Computed values

Q: What does the study of a defect in HSE06 (on r2SCAN's structures) give for the Mg_Li defect in tetragonal sodium lithium oxide (NaLi₃O₂) [P4/nmm, No. 129]?
A: The dopant donor level below the CBM (HSE06) is 0.27 eV and the HSE06 depth of the defect's deepest level from the nearer band edge is 0.27 eV.

Q: What does the study of a defect in HSE06 (on r2SCAN's structures) give for the F_O defect in tetragonal BiPO₄ [I4₁/amd, No. 141]?
A: The dopant donor level below the CBM (HSE06) is 1.45 eV, the defect acceptor charge transition level (CTL) relative to EV from the HSE06 hybrid functional is 4.44 eV and the HSE06 depth of the defect's deepest level from the nearer band edge is 1.45 eV.

Q: What does the study of a defect in HSE06 (with r2SCAN's lattice and size correction) give for Si on Al's site in DyAlO3 [Pnma] (remark: 4f levels left out)?
A: The dopant donor level below the CBM (HSE06) is 0.89 eV, the defect acceptor charge transition level (CTL) relative to EV from the HSE06 hybrid functional is 6.64 eV and the HSE06 depth of the defect's deepest level from the nearer band edge is 0.89 eV.

Q: What does the study of a defect in HSE06 (on r2SCAN+rVV10's structures) give for the F_O defect in orthorhombic LiMgGeO₂(BO₃) [Pbam, No. 55]?
A: The dopant donor level below the CBM (HSE06) is 1.16 eV, the defect acceptor charge transition level (CTL) relative to EV from the HSE06 hybrid functional is 4.53 eV and the HSE06 depth of the defect's deepest level from the nearer band edge is 1.16 eV.

Q: What does the study of a defect in HSE06 (with r2SCAN's lattice and size correction) give for the Si_B defect in cubic BiBO₃ [P2₁3, No. 198]?
A: The dopant donor level below the CBM (HSE06) is 1.87 eV, the defect acceptor charge transition level (CTL) relative to EV from the HSE06 hybrid functional is 4.27 eV and the HSE06 depth of the defect's deepest level from the nearer band edge is 1.87 eV.

Task: estimate the the study of a defect in HSE06 (with r2SCAN's lattice and size correction) result for the Al_Be defect in orthorhombic Be₂AsN₃ [Cmc2₁, No. 36].
Answer: dopant donor level below the CBM (HSE06) 1.43 eV, defect acceptor charge transition level (CTL) relative to EV from the HSE06 hybrid functional 3.71 eV and HSE06 depth of the defect's deepest level from the nearer band edge 1.43 eV

Task: estimate the the study of a defect in HSE06 (on r2SCAN's structures) result for the F_O defect in triclinic NdYGaAlO₆ [P1̄, No. 2] (remark: 4f levels left out).
Answer: dopant donor level below the CBM (HSE06) 1.05 eV, defect acceptor charge transition level (CTL) relative to EV from the HSE06 hybrid functional 5.54 eV and HSE06 depth of the defect's deepest level from the nearer band edge 1.05 eV

Q: What does the study of a defect in HSE06 (on r2SCAN's structures) give for the F_O defect in orthorhombic sodium aluminum thorium oxide (NaAlThO₄) [Pnma, No. 62]?
A: The dopant donor level below the CBM (HSE06) is 0.57 eV, the defect acceptor charge transition level (CTL) relative to EV from the HSE06 hybrid functional is 4.67 eV and the HSE06 depth of the defect's deepest level from the nearer band edge is 0.57 eV.

Q: What does the study of a defect in HSE06 (with r2SCAN's lattice and size correction) give for the Zr_Y defect in M-YTaO₄ [C2/c, No. 15]?
A: The dopant donor level below the CBM (HSE06) is 0.74 eV, the defect acceptor charge transition level (CTL) relative to EV from the HSE06 hybrid functional is 5.38 eV and the HSE06 depth of the defect's deepest level from the nearer band edge is 0.74 eV.

Task: estimate the the study of a defect in HSE06 (with r2SCAN's lattice and size correction) result for F on O's site in Li2SnO3 [C2/c].
Answer: dopant donor level below the CBM (HSE06) 0.17 eV, defect acceptor charge transition level (CTL) relative to EV from the HSE06 hybrid functional 4.43 eV and HSE06 depth of the defect's deepest level from the nearer band edge 0.17 eV

Q: What does the study of a defect in HSE06 (with r2SCAN's lattice and size correction) give for the F_O defect in tetragonal LaVO₄?
A: The dopant donor level below the CBM (HSE06) is 1.49 eV and the HSE06 depth of the defect's deepest level from the nearer band edge is 1.49 eV.

Q: What does the study of a defect in HSE06 (on r2SCAN's structures) give for F on O's site in Ba2BeAl2Si3O12 [R3]?
A: The dopant donor level below the CBM (HSE06) is 1.41 eV, the defect acceptor charge transition level (CTL) relative to EV from the HSE06 hybrid functional is 4.74 eV and the HSE06 depth of the defect's deepest level from the nearer band edge is 1.41 eV.